{"compound": "yttrium monoaluminate", "space_group": "R32, #155", "system": "+1% biaxial strain in the (0001) plane", "method": "HSE06@PBE", "calculated band gap [eV]": 5.78}
{"compound": "NbZr2SnO8", "space_group": "Amm2, #38", "method": "LAK", "remark": "doubtful", "density of states within about 0.4 eV of the Fermi level [states/eV per atom]": 0.227}
{"compound": "MgTiH3", "space_group": "Cmcm, #63", "method": "PW91", "remark": "doubtful: it includes the strain energy of another functional's geometry", "energy of formation [eV/atom]": -0.26}
{"compound": "Mo3Fe3AlGe", "space_group": "Pm, #6", "method": "r2SCAN", "density of states within about 0.2 eV of the Fermi level [states/eV per atom]": 0.532, "spin polarisation near the Fermi level [%]": -9.63, "largest spin moment on one atom [μB]": 2.628}
{"compound": "CdZn9", "space_group": "Amm2, #38", "system": "+1.5% biaxial strain in the (001) plane", "method": "r2SCAN", "remark": "doubtful: the k-mesh, or the interpolation on it, may be too coarse", "density of states within about 0.2 eV of the Fermi level [states/eV per atom]": 0.234}
{"compound": "cubic perovskite CsCdF3", "space_group": "Pm-3m", "method": "PBEsol+D3", "volume [Å³/atom]": 17.6}
{"compound": "CsBe3CoF9", "space_group": "P-6c2", "method": "PBE+U", "lattice constant a [Å]": 6.917, "lattice constant c [Å]": 9.842}
{"compound": "sodium cobalt oxide", "space_group": "P-3m1, #164", "method": "vdW-DF-cx", "calculated smallest direct gap [eV]": 0.834}
{"compound": "WSTe", "system": "two-dimensional structure", "method": "HSE06", "calculated band gap [eV]": 1.71}
{"compound": "FeAg3", "space_group": "Pm-3m, #221", "system": "on the lattice of AlAg3", "method": "PBE", "mean distance to the nearest neighbour [Å]": 2.894, "mean distance from the Fe site to its 12 nearest neighbours [Å]": 2.894}
{"compound": "Nb2CS2", "system": "two-dimensional structure, +3% uniaxial strain along a shortest lattice vector, other dimensions held", "method": "PBEsol", "work function [eV]": 5.64}
{"compound": "silver aluminium telluride", "space_group": "Pm, #6", "system": "+3% uniaxial strain along [100]", "method": "PBEsol", "lattice constant a [Å]": 7.631, "lattice constant b [Å]": 7.800, "lattice constant c [Å]": 7.280, "density [g/cm³]": 5.980, "mean distance to the nearest neighbour [Å]": 2.703, "shortest distance from Te to its first shell of neighbours [Å]": 2.719}